rhombohedral Al₃Ni₄Nb (#166) by DFT-r2SCAN -> unscreened free-carrier plasma energy ħω_p 3.57 eV, minimum unscreened ħω_p over polarizations 3.45 eV, lowest plasmon energy ħω_pl 17.26 eV, total solar absorptance of an opaque surface 45 %, fraction of daylight transmitted by a 10-nm-thick film 25 %, width of the energy range where the principal components of Re ε differ in sign 0.00 eV
tetragonal Rh₃YP (#107) by DFT-r2SCAN -> ⟨V_Bader⟩(Y) 14.2 Å³, ⟨V_Bader⟩(Rh) 17.9 Å³, ⟨V_Bader⟩(P) 13.7 Å³
RaFeIO6 (P312) by DFT-r2SCAN -> E_f -1.45 eV/atom
monoclinic CaSrSb₄ (#6) by r²SCAN+rVV10 -> real dielectric function ε1(633 nm) 12, absorptive part ε2 of the complex permittivity for 633 nm light 22
tetragonal VGeAs (#129) by DFT-r2SCAN -> interband contribution to ε2 at 0.5 eV 24, interband contribution to ε2 at 0.75 eV 18, interband contribution to ε2 at 1 eV 15, interband contribution to ε2 at 1.25 eV 16, interband contribution to ε2 at 1.5 eV 17, interband contribution to ε2 at 2 eV 24
monoclinic Ni₂CuTe₃ (#11) by r²SCAN+rVV10 -> electric field gradient Vzz at Cu 1.44 ×10²¹ V/m², electric field gradient asymmetry η at the copper nucleus 0.01, modulus of the copper nuclear quadrupole coupling e²Qq/h 7.66 MHz, frequency of the uppermost Cu NQR line 3.83 MHz
orthorhombic AlMoZr (#74) by DFT-r2SCAN (remark: metallic, and in good metals electrons carry most of the heat) -> bulk-to-shear modulus ratio 2.10, longitudinal sound velocity vL 6.17 km/s, S-wave velocity VS 3.33 km/s, mean sound velocity vm 3.72 km/s, θ_Debye 423 K, glass limit of κ_lat 1.0 W/(m K)
MnFe4IrSi2 (P-4m2) by DFT-r2SCAN -> 11 component of the elastic stiffness tensor in Voigt notation 343 GPa, 12 component of the elastic stiffness tensor in Voigt notation 75.1 GPa, 13 component of the elastic stiffness tensor in Voigt notation 174 GPa, 33 component of the elastic stiffness tensor in Voigt notation 224 GPa, 44 component of the elastic stiffness tensor in Voigt notation 128 GPa, 66 component of the elastic stiffness tensor in Voigt notation 15.6 GPa
tetragonal Zn₃Sr₂As₂O₂ (#139) by DFT-r2SCAN -> modulus of the arsenic nuclear quadrupole coupling e²Qq/h 16.5 MHz, frequency of the uppermost As NQR line 8.25 MHz, electric field gradient Vzz at O 6.15 ×10²¹ V/m², electric field gradient asymmetry η at the oxygen nucleus 0.54, modulus of the oxygen nuclear quadrupole coupling e²Qq/h 3.81 MHz, frequency of the uppermost O NQR line 1.09 MHz
trigonal Pd₃NiTl₂Se₆ (#164) by DFT-r2SCAN -> E above hull 0.0 meV atom⁻¹, cohesive energy 3.48 eV/atom, crystallographic density Dx 7.65 g/cc, formation energy E_f calculated with spin–orbit coupling (SOC) -0.436 eV/atom
tetragonal HgK₂O₂ (#139) by DFT-r2SCAN -> K0 34 GPa
monoclinic Au₂PdBa₈P (#10) by DFT-r2SCAN -> Drude plasma energy ħΩ_p 1.52 eV, root-mean-square Fermi velocity 2.41 ×10⁵ m/s, product of resistivity and mean free path 54.6 ×10⁻¹⁶ Ω m², smallest principal plasma frequency 1.23 eV, highest plasma frequency ωp in any direction 1.73 eV, ρ × λ (best axis) 45.1 ×10⁻¹⁶ Ω m²
orthorhombic Au₃Ba₂Si (#25) by DFT-r2SCAN -> ⟨V_Bader⟩(Ba) 26.8 Å³, ⟨V_Bader⟩(Au) 30.3 Å³, ⟨V_Bader⟩(Si) 22.7 Å³
monoclinic Pt₂Ni₃Si₂ (#12) by DFT-r2SCAN -> 44 component of the elastic stiffness tensor in Voigt notation 73.4 GPa, 55 component of the elastic stiffness tensor in Voigt notation 53.6 GPa, 66 component of the elastic stiffness tensor in Voigt notation 95.5 GPa, 15 component of the elastic stiffness tensor in Voigt notation -7.3 GPa, 25 component of the elastic stiffness tensor in Voigt notation -10.2 GPa, 35 component of the elastic stiffness tensor in Voigt notation 12.9 GPa
orthorhombic Al₂IrY (#63) by DFT-r2SCAN -> unscreened free-carrier plasma energy ħω_p 4.13 eV, minimum unscreened ħω_p over polarizations 3.40 eV, lowest plasmon energy ħω_pl 16.17 eV, LSPR quality factor −ε′/ε″ (λ = 633 nm) 0.11, total solar absorptance of an opaque surface 44 %, fraction of daylight transmitted by a 10-nm-thick film 30 %
monoclinic CsInF₄·2H₂O (#15) by DFT-r2SCAN -> minimum O–H interatomic distance 1.00 angstrom, minimum H–F interatomic distance 1.53 angstrom, minimum In–F interatomic distance 2.07 angstrom, minimum Cs–F interatomic distance 3.02 angstrom
rhombohedral Ti₄ZrN₂ (#166) by DFT-r2SCAN -> ρλ figure of merit along the worst transport axis 52.4 ×10⁻¹⁶ Ω m²
Ba2NdPaAs4 (P2/m) by r²SCAN+rVV10 -> minimum Pa–As interatomic distance 2.85 angstrom, minimum Nd–As interatomic distance 3.02 angstrom, minimum Ba–As interatomic distance 3.26 angstrom
orthorhombic AgTeO₄ (#29) by DFT-r2SCAN -> ⟨V_Bader⟩(Ag) 15.0 Å³, ⟨V_Bader⟩(Te) 8.7 Å³, ⟨V_Bader⟩(O) 12.4 Å³
Zr4In2N (I41/amd) by DFT-r2SCAN -> CIE L* 78, CIE 1976 a* coordinate -1, CIELAB yellow-blue coordinate b* 3, CIELAB chroma C* 3
tetragonal Ga₄CoY₂Ge₂ (#139) by DFT-r2SCAN -> reflectance trough wavelength 510 nm, reflectivity at the bottom of the spectral dip 47 %
cubic AlY₄Se₃ (#221) by DFT-r2SCAN -> shear elastic modulus 44.8 GPa, elastic modulus 112 GPa, Poisson's ratio σ 0.24, crystallographic density Dx 5.19 g/cc, bulk modulus 72.7 GPa, universal elastic anisotropy index 1.2
monoclinic Cr₂BiBaO₈ (#12) by r²SCAN+U -> minimum Cr–O interatomic distance 1.62 angstrom, minimum Bi–O interatomic distance 2.30 angstrom, minimum Ba–O interatomic distance 2.79 angstrom
monoclinic RuBa₂TlO₆ (#12) by DFT-HSE06 -> calculated Eg (direct) 1.75 eV